| formula | symmetry | system | theory | remark | result |
|---|---|---|---|---|---|
| sphalerite-type Al0.83Sc0.17N with Gd occupying 4.17% of the cation sublattice | - | stress-free, Al38Sc8Gd2N48 SQS supercell, one configuration | HSE06 on r²SCAN+rVV10 geometries | this method missed its lab check; 4f levels left out | calculated band gap (counting any defect levels) 3.9 eV |
| gas-phase reaction ZrCp2(OH)2 → ZrCp2(OH) + OH | - | - | a collision-limit estimate on PBE0-D3(BJ) | not checked against measurements | log10 of an upper bound on the high-pressure rate constant in s⁻¹ (200 °C) -28.0; log10 of an upper bound on the high-pressure rate constant in s⁻¹ (300 °C) -19.9; log10 of an upper bound on the high-pressure rate constant in s⁻¹ (400 °C) -14.2 |
| V3GeC | Cmcm | after r2SCAN structural relaxation, unit cell with a < c < b | r2SCAN | - | product ρλ of resistivity and mean free path (constant mean free path, along a) 22.4 ×10⁻¹⁶ Ω m²; product ρλ of resistivity and mean free path (constant mean free path, along b) 19.8 ×10⁻¹⁶ Ω m²; product ρλ of resistivity and mean free path (constant mean free path, along c) 9.71 ×10⁻¹⁶ Ω m²; product ρλ of resistivity and mean free path (constant mean free path, from the conductivity's mean over directions) 15.1 ×10⁻¹⁶ Ω m² |
| N DB with two Si back bonds near the Si3N4/GaN interfaces on the polar faces | - | 2.4 Å into the amorphous Si3N4 from interface 2, the N face, (000-1), of GaN against Si3N4, total charge 0, reaction: N-H + H′2 → N-H′ + HH′ | HSE06 | one path at one site in one model; an end point may not be fully relaxed; not checked against measurements | energy of the final state relative to the neutral passivated site alone and H2 in the gas 0.43 eV |
| oxygen vacancy near the a-La2O3/a-SiO2 interface | - | 6.1 Å into the amorphous La2O3 from interface 1, total charge +1, reaction: H in the O vacancy → the vacancy + H on a nearby anion | HSE06 + transition-state theory with a kT/h prefactor | one path at one site in one model; may include a change elsewhere in the stack; a lower spin state wasn't relaxed; not checked against measurements | log10 of the zero-point-corrected forward rate per second (at 125 °C) -16.2; log10 of the zero-point-corrected forward rate per second (at 400 °C) -4.1; log10 of the zero-point-corrected reverse rate per second (at 125 °C) 6.1; log10 of the zero-point-corrected reverse rate per second (at 400 °C) 9.1 |
| calcium indium nitride (Ca2InN) | Cmcm | after r2SCAN structural relaxation, unit cell with a < c < b | HSE06 + Boltzmann transport with a constant mean free path | the same calculation in r2SCAN missed its lab check; so anisotropic that a polycrystal's value can lie far from the mean; numerically unsure, as it hardly conducts in one direction | apparent carrier density from the size of the mean Hall coefficient at 295 K 0.354 ×10²² cm⁻³ |
| MoF2* on Mo(110) | - | - | RPBE//rev-vdW-DF2 | the same calculation in rev-vdW-DF2 missed its lab check | formation energy (against Mo(s), HF(g) and H2(g)) -1.42 eV |
| clean CoSi2(111) surface with Si–Co–Si trilayer termination | - | S atom (in SH; bonded to H, and to Si and Co of the surface) of reacted H2S (split into SH (on Co and Si) and H (on Co)), adsorption density 0.91 nm⁻² | r²SCAN ΔSCF on r²SCAN+rVV10 geometries | its lab check passed, but had no case like this; other products may be lower | core-level S 2p3/2 binding energy (from the Fermi level, calibrated to one measured line) 162.55 eV |
| e + Cd(OH)2 → OH + Cd(OH)+ + 2e (dissociative ionization, gas phase) | - | - | CCSD(T)//ωB97X-D3(BJ) | not checked against measurements | thermochemical threshold energy at 0 K 11.87 eV |
| wurtzite GaN alloyed with La at 16.7% of the cation sites | - | stress-free, Ga40La8N48 SQS supercell, one configuration | r2SCAN | not checked against measurements | lattice constant a 3.322 Å; lattice constant c 5.344 Å |
| BuOH adsorbed on bare Cu(111) | - | molecular adsorption, coverage 1.14 nm⁻² | rev-vdW-DF2 | the same calculation in r2SCAN+rVV10 missed its lab check | adsorption energy (negative if bound) -0.65 eV |
| pristine RuAl (110) facet | - | surface Ru atom (bonded to H, 6 Al and 4 Ru; level with the adsorbate-free surface's top heavy atom; one of 2 alike) beside reacted HF (split into F (on Al and Ru) and H (on Ru)), adsorption density 1.00 nm⁻² | r²SCAN on r²SCAN+rVV10 geometries | other products may be lower | Bader charge of Ru (ground state) -1.62 e; Bader charge of Ru (with the core hole, counting its charge) -1.49 e |
| gallium(III) nitride | - | point defect N(Ga), net spin moment: 1 μB for charge +3, 0 μB for charge +2 | HISS | such values missed their lab check | relaxation energy (charge +3, from the geometry of charge +2) 0.75 eV; Huang Rhys factor (charge +3, from the geometry of charge +2) 18; effective phonon energy (charge +3, along the +3/+2 configuration coordinate) 37 meV; relaxation energy (charge +2, from the geometry of charge +3) 0.78 eV; Huang Rhys factor (charge +2, from the geometry of charge +3) 18; effective phonon energy (charge +2, along the +3/+2 configuration coordinate) 38 meV |
| dinickel phosphide | P-62m | after r2SCAN structural relaxation | LAK + Boltzmann transport with a constant mean free path | the same calculation in r2SCAN missed its lab check | apparent carrier density from the size of the mean Hall coefficient at 295 K 3.23 ×10²² cm⁻³; Hall mobility at 295 K per nm of mean free path 1.49 cm²/(V s) |
| polar orthorhombic (Pca21) Hf0.5Zr0.5O2 with Sc on 12.5% of the cation sites and compensating vacancies on 3.12% of the O sites | - | (111) film, εxx = εyy = +2%, single SQS cell (Hf14Zr14Sc4O62) | PBEsol | not checked against measurements; the polar phase is strongly distorted | lattice constant a 5.246 Å; lattice constant b 5.079 Å; lattice constant c 5.106 Å |
| amorphous In-Ga-Zn oxide (In:Ga:Zn = 1:1:4) | - | Zn atom (bonded to 4 O; 2.51 Å from the defect) at interstitial H (charge +1; as a hydroxyl; nearest metals Ga at 2.5 Å, Zn at 2.5 Å, Zn at 2.6 Å, Zn at 2.7 Å and In at 2.8 Å) | LAK on r²SCAN geometries | such values missed their lab check; a learned potential made the glass | quadrupole coupling C_Q of ⁶⁷Zn -18.5 MHz |
| free pair of neutral lithium and strontium atoms | - | different orbitals for different spins, lowest state found | scalar-relativistic ωB97M-V | unlike r2SCAN's | net number of unpaired spins (1.3 Å apart) 1; net number of unpaired spins (1.4 Å apart) 1; net number of unpaired spins (1.5 Å apart) 1; net number of unpaired spins (1.6 Å apart) 1 |
| gaseous SnMe3(CF3) | - | name: trimethyl(trifluoromethyl)tin | PBE0-D3(BJ)//ωB97X-D3(BJ) | not checked against measurements; the ion is at best metastable | anion vertical detachment energy 1.55 eV |
| vacuum-separated HfO2 (100) slab containing 8 cation planes and constructed from the tetragonal structure (space group P42/nmc) | - | orientation given for a 3.6 × 3.6 × 5.2 Å bulk cell, each surface with 3 NH in place of 3 O per 37 Å² | r²SCAN on r²SCAN+rVV10 geometries | not checked against measurements | energy of the crystal that it was cut from relative to the bulk monoclinic (P21/c) phase 147.5 meV per cation |
| rutile-phase TiO2 with 1 substitutional Zr on the Ti sublattice per 8-formula-unit supercell | - | coherent (110) epilayer on IrO2, space group P1, axes referred to the ideal rutile cell, a ≤ b | r²SCAN+rVV10 | this method missed its lab check; for one orientation of the dopants; the cell is polar, so this may be a frozen ferroelectric's response; r2SCAN+rVV10 missed a lab check of how strain shifts anatase's soft mode; undoped rutile TiO2 comes out much too soft | soft-mode frequency along a 32 cm-1; soft-mode frequency along b 60 cm-1; soft-mode frequency along c 32 cm-1; soft-mode share of the ionic permittivity along a 0.19; soft-mode share of the ionic permittivity along b 0.20; soft-mode share of the ionic permittivity along c 0.53 |
| nickel monosilicide | Pnma | Si-rich by 0.2 at.% | r²SCAN + transition-state theory with r²SCAN vibrations | this method missed its lab check on diffusion in compounds; a lower path may exist | Arrhenius activation energy at 300 °C of the net-transport (not tracer) diffusivity of Ni (along c) 2.24 eV; log10 of the net-transport (not tracer) diffusivity of Ni in cm²/s at 100 °C (along c) -34.3; log10 of the net-transport (not tracer) diffusivity of Ni in cm²/s at 300 °C (along c) -23.7; log10 of the net-transport (not tracer) diffusivity of Ni in cm²/s at 400 °C (along c) -20.7; prefactor of the net-transport (not tracer) diffusivity of Ni (along c) 0.0001 cm²/s; activation volume of the net-transport (not tracer) diffusivity of Ni (along c) 0.42 atomic volumes |
| GeHI2 + I channel of gas-phase GeHI3 dissociation | - | - | ωB97M-V//ωB97X-D3(BJ) | not checked against measurements | bond dissociation energy at 0 K 2.43 eV |
| interstitial O at the coincidence interface of tetragonal MoSi2(110) with bcc Ta(110) | - | areal solute density 1/1.06 nm⁻², commensurate 3:7 surface cells, θ = 24.7°, ε(Ta) = 1.4%, -3.1% | RPBE | not checked against measurements; an idealized interface, with no sites tried inside the Ta | segregation energy from an interstitial site in bulk MoSi2 (negative if bound) (most stable site) -4.56 eV |
| amorphous InGaZnO_x (In/Ga/Zn molar ratio 1/3/2) | - | Ga atom (neighbours O at 1.80, 1.84, 1.85 and 1.88 Å; nearest metal In at 3.01 Å), pristine, quenched model 5 | HSE06 ΔSCF on r²SCAN geometries | not checked against measurements; a learned potential made the glass | core-level Ga 2p binding-energy shift (relative to its element's mean in the defect-free film) 0.06 eV |